DFT results

NaLi2Sb (space group Fm-3m) by HSE06 -> mixing energy relative to Li3Sb and Na3Sb in the Fm-3m structure -21.42 meV atom⁻¹
ordered Na2.5Li0.5Sb (space group P4/mmm) by PET-OMat-S+D3(BJ) (machine-learned potential) (remark: doubtful: the cell and its end members may not have kept one structure) -> mixing energy relative to Li3Sb and Na3Sb in the Fm-3m structure 65.85 meV atom⁻¹